First-principles data

Crystal	Space group	Case	Functional	Remark	Result
one N atom on free-standing monolayer h-BN with a four-atom hole (one B and its three neighbours)	-	-	r2SCAN+rVV10	r2SCAN+rVV10 missed the one such barrier measured; bonds of the sheet break open; only between two bound sites, not for getting free; leaving the opening costs more; changing places with one of the sheet's atoms may be far easier	barrier to pass through the sheet from where it lands 0.01 eV
non-crystalline In–Ga–Zn oxide with [In]:[Ga]:[Zn] = 3:1:2	-	O atom (bonded to 3 In and 2 Zn; 3.73 Å from the defect) at interstitial H (charge -1; as a hydroxyl; nearest metals Zn at 2.6 Å, In at 2.8 Å, Ga at 2.8 Å, In at 2.8 Å and Zn at 2.9 Å)	LAK on r2SCAN geometries	such values missed their lab check; a learned potential made the glass; it may ionize in a larger cell; metals trap two of the electrons, and in HSE06 such forms are almost never as stable as charge +1	quadrupole coupling C_Q of ¹⁷O 2.27 MHz
polar Pca2_1 Hf0.5Zr0.5O2(001) slab between the (110) faces of two molybdenum electrodes shorted together	-	8 cation planes thick, ordered alloy, bcc Mo strained to fit the film, abrupt single-domain model, polarization counted from cubic fluorite, with Pt in place of the metal of the electrode's first plane at its top interface, polarized away from the top interface, at the interface that the polarization points away from	r2SCAN+rVV10	not checked against measurements; an electrode reconstructed	areal density of contacts from the film's Hf to the electrode's Pt 8.8 per nm²; shortest length of contacts from the film's Hf to the electrode's Pt 3.28 Å; mean length of contacts from the film's Hf to the electrode's Pt 3.54 Å
amorphous Al2O3 layer between (001)-oriented TaN electrodes with an additional 4.8 oxygen atoms per square nanometre	-	O atom (bonded to 2 Al at 1.72 to 1.74 Å and 1 La at 2.36 Å; bonded to the added La; 2.8 Å into the amorphous Al2O3 from the electrode's outer plane) at La on Ta's site (0.8 Å outside the electrode's outer plane) in a stack	PBEsol ΔSCF on r2SCAN geometries	atoms' shifts narrowly missed their lab check; one small model of the interface; the stack has a lower, rebuilt form; includes a wider rearrangement of the stack; atoms move off their sites	core-level O 1s binding-energy shift (relative to the same atom without the defect) -0.46 eV; initial-state part of the O 1s shift (relative to the same atom without the defect) -0.72 eV; final-state (screening) part of the O 1s shift (relative to the same atom without the defect) 0.26 eV
glassy GeO2	-	reaction Ge-O + HBr → Ge-Br + H-O of one molecule with one Ge-O bond, bare glass before the molecule comes, one 1.74 Å Ge–O bond chosen for a low-energy product, attacked Ge bonded to 4 O, leaving O bonded to 2 Ge at 136° to the reacting bond	r2SCAN+rVV10	a learned potential made the glass	Bader charge of the attacked Ge 2.50 e; Bader charge of the leaving O -1.25 e
Zr replacing Cu at the Σ5 (310) symmetric tilt boundary about [001] in the θ phase CuAl2	-	lowest-energy site, one solute atom per 0.91 nm²	DFT (r2SCAN)	a lower, rearranged form isn't counted	shortest Zr-Al distance from the solute 2.74 Å; shortest Zr-Cu distance from the solute 2.78 Å; Bader charge of the Zr solute 1.07 e; Voronoi volume of the Zr solute 18.5 Å³
gas-phase ligand-exchange reaction InCl3 + SiF4 → InCl2F + SiClF3	-	-	PBE0-D3(BJ)//ωB97X-D3(BJ)	not checked against measurements	reaction enthalpy at 298 K 108.6 kJ/mol
zircon-type HfSiO4	-	F-B pair (F_O–B_Si), charge -1, spin 1/2, about Cs symmetry, nucleus: F with 2 Hf at 2.06 to 2.18 Å, part of the defect, 2.64 Å from the atom with the most spin	DD-PBE0 on HSE06 geometries	this charge is never the stable one	isotropic ¹⁹F hyperfine coupling a -2.31 MHz; axial ¹⁹F hyperfine coupling b (A∥ = a + 2b) 1.57 MHz; net spin on the atom (in its Voronoi cell) 0.001 electrons
A-type La2O3	-	O-Zr pair (O_i–Zr_La), charge 0, spin 1/2, about Cs symmetry, nucleus: O with 1 Zr at 2.02 Å, 1 O at 2.12 Å and 2 La at 2.47 Å, part of the defect, 2.12 Å from the atom with the most spin	r2SCAN on HSE06 geometries	this charge is never the stable one; in a test radical the isotropic part was over 25% off the all-electron value	isotropic ¹⁷O hyperfine coupling a -98.9 MHz; axial ¹⁷O hyperfine coupling b (A∥ = a + 2b) -70.7 MHz
MoCl5 adsorbate on the (110) face of fluorinated rutile SnO2, 4.7 terminal F/nm² and 4.7 bridging F/nm²	-	non-dissociative adsorption, θ = 0.78 nm⁻²	r2SCAN+rVV10	not checked against measurements; the gap nearly closes, so it's sensitive to the cell and method; depends on the slab's thickness	adsorption energy (negative if bound) -0.91 eV
α-cristobalite SiO2(101) with 4.9 single silanols per nm²	-	band of the antisymmetric Mo-Cl stretch of Cl bonded to Mo (one mode per cell) at the reacting site before the step O-MoCl4* + SiH4 → O-MoHCl3* + SiH3Cl (earlier: MoCl5 binds at O-H and loses Cl as HCl), 1.6 nm² cell	r2SCAN+rVV10	such values missed their lab check in r2SCAN+rVV10	harmonic wavenumber 433 cm-1; harmonic wavenumber with D in place of H 434 cm-1
the gas-phase dissociative electron attachment e⁻ + SiPhF3 → SiPhF2⁻ + F	-	-	CCSD(T)//ωB97X-D3(BJ)	not checked against measurements	thermochemical threshold energy at 0 K 5.15 eV
[Sr(C4H5O6)(H2O)7]⁺(aq)	-	dodecahedral, singlet, ligand bound by 1 carboxyl O, protonated at alcohol O ×2 and carboxyl O; ligand, in any protonation state: L-tartrate	ωB97M-V/SMD//B3LYP-D4 with no outer waters	-	Wiberg bond order from Sr to the ligand's carboxyl O 0.06; lowest Wiberg bond order from Sr to water 0.04; highest Wiberg bond order from Sr to water 0.05
alpha-Al2O3	-	H-C pair (H_i–C_O), total magnetization (μB): 0 for q = +1, 1 for q = 0	hybrid DFT (HSE06)	a lower electronic state was found; one vibration describes it poorly; from an extrapolated curve; such barriers missed their lab check, and real ones can be far lower	classical capture barrier from the configuration-coordinate curves (electron capture at charge +1) 0.06 eV
a shorted capacitor of wurtzite Al0.67Sc0.33N (0001) between Mo(110) electrodes	-	8 cation planes thick, ordered alloy with zigzag chains of the rarer cation, bcc Mo strained to fit the film, abrupt single-domain model, with Ru in place of the metal of the electrode's first plane at its top interface, polarized away from the top interface, at the interface that the polarization points toward	r2SCAN+rVV10	not checked against measurements; an electrode reconstructed	areal density of contacts from the film's Sc to the electrode's Mo 15.7 per nm²; shortest length of contacts from the film's Sc to the electrode's Mo 2.78 Å; mean length of contacts from the film's Sc to the electrode's Mo 3.44 Å
AlN	P63mc, No. 186	knocked-on aluminum atom, wurtzite lattice, 4 N nearest neighbours, simulation cell of 192 atoms at 0 K, initial velocity at roughly 3° to [0001] and 3° to the direction towards a bonded neighbour, along a line passing 0.1 Å from the N atom 1.9 Å in front, a single 106 eV recoil event	RPBE on r2SCAN geometries	not checked against measurements	energy stored in the relaxed damage 17.96 eV
pristine TiN(100)	-	surface Ti atom (bonded to 5 N, and to C of the adsorbate; level with the adsorbate-free surface's top heavy atom; one of 2 alike) beside reacted NiCp2 (split into C5H5Ni (on N) and C5H5 (on Ti)), adsorbate coverage of 0.86 per nm²	PBEsol ΔSCF on r2SCAN+rVV10 geometries	its lab check passed, but had no case like this; its calibration, in a metal, may not carry over; other products may be lower	core-level Ti 2p3/2 binding energy (from the Fermi level, calibrated to one measured line) 454.93 eV
monoclinic HfO2	P21/c	Sc on Hf's site next to interstitial Cu, net spin 0 μB at charge 0 and 1 μB at charge -1, in a metastable form at charge 0	HISS	one charge is never the lowest (negative U); the host also self-traps holes; such values missed their lab check	vertical emission energy if radiative (hole capture at charge -1) 4.54 eV
cubic diamond (C)	-	vacancy-Si pair (V_C–Si_C), total magnetization (μB): 1 for q = +1, 2 for q = 0	DD-r2SCAN	such values missed their lab check	vertical emission energy if radiative (electron capture at charge +1) 5.36 eV; vertical photoionization energy (electron release from charge 0) 5.51 eV; vertical emission energy if radiative (hole capture at charge 0) 0.07 eV; vertical photoionization energy (hole release from charge +1) 0.22 eV
amorphous indium zinc oxide with an atomic In:Zn ratio of 1:3	-	O atom (neighbours Zn at 1.95 Å (which has 4 O), Zn at 2.01 Å (4 O), Zn at 2.02 Å (4 O), In at 2.28 Å (6 O)), undefected host, quenched structure no. 5	HSE06 ΔSCF on r2SCAN geometries	not checked against measurements; a learned potential made the glass	core-level O 1s binding-energy shift (relative to its element's mean in the defect-free film) -0.24 eV
surface reaction MoO(acac)(ads) → Mo(acac)(ads) + O(ads) on Mo(321)	-	acac: acetylacetonate	harmonic transition-state theory on r2SCAN+rVV10//rev-vdW-DF2	the same calculation in rev-vdW-DF2 missed its lab check on barriers	log10 of the forward rate constant in s⁻¹ (200 °C) 2.5; log10 of the forward rate constant in s⁻¹ (300 °C) 4.3; log10 of the forward rate constant in s⁻¹ (400 °C) 5.6; log10 of the backward rate constant in s⁻¹ (300 °C, per site at unit coverages) 7.7
α-BeO	-	vacancy-B pair (V_O–B_Be), charge +1, C3v symmetry, atom: the defect's B, with 3 O as neighbours	HSE06 at r2SCAN's lattice	-	single-atom (Einstein) wavenumber (stiffest axis, with all other atoms held) 756 cm-1
non-crystalline In–Ga–Zn oxide with [In]:[Ga]:[Zn] = 2:3:1	-	In atom (bonded to 6 O at 2.09 to 2.36 Å), undefected host, quenched structure no. 3	r2SCAN with semicore states	such values missed their lab check, which had only other elements; a learned potential made the glass	quadrupole coupling C_Q of ¹¹⁵In -104 MHz
amorphous Si3N4 bearing fluorine and NH in a rearranged geometry	-	one impact of a neutral 35 eV Ar atom, 0° incidence (along the normal), aimed 0.1 Å from the top Si atom, passing an F 0.6 Å above the top at 0.69 Å and an Si 0.8 Å below the top at 0.10 Å, slab temperature 0 K, at the time the force on the projectile peaks	r2SCAN molecular dynamics	one trajectory, not a mean; a learned potential made the glass	force on the projectile 33.6 eV/Å; distance from the projectile to the nearest F atom 1.52 Å; depth of the projectile (below the host's highest atom, negative above it) -1.71 Å